Simulation summary

compound & symmetry & functional & remark & result \\
\hline
GaB2N3 & P-6m2 & MACE-MPA-0 (machine-learned potential) & doubtful: it includes the strain energy of another functional's geometry & enthalpy of formation -0.35 eV per atom \\
HfAuAl & F-43m & optB88-vdW & doubtful & direction-averaged hole mass m_h (harmonic mean) 0.262 m0 \\